CCSD(T) embedded in RPA+ predicts that vacancy-mediated F diffusion on the O sublattice in zircon-type hafnium orthosilicate (q = +1) (remark: In earlier runs, with structures that HSE06 relaxed itself, its barrier was 4.30 eV, so r2SCAN's may not suit this or the later methods; this method missed its lab check) has a three-dimensional diffusion barrier of 4.42 eV.